Computed values

Al6 Ge2 Mn1 (space group P-62m, hexagonal) | DFT-LDA | near-Fermi-level density of states (DOS, window half-width ≈ 0.2 eV) 0.385 states/eV per atom
Lu1 O6 Sc3 (space group R-3, rhombohedral) | MACE-MPA-0 (machine-learned potential) (remark: without LO-TO splitting) | highest optical phonon frequency at Γ 605 cm-1
Rb2TlRuF6 (space group Fm-3m) | r2SCAN meta-GGA (remark: doubtful: the average over energy may be far from the value at the Fermi level itself, and can even change the other way) | near-Fermi-level density of states (DOS, window half-width ≈ 0.2 eV) 0.827 states/eV per atom
Bi2 Sc1 Te4 (space group R-3m, rhombohedral) | HSE06 hybrid DFT (remark: doubtful: it includes the strain energy of another functional's geometry) | formation energy -0.5 eV atom⁻¹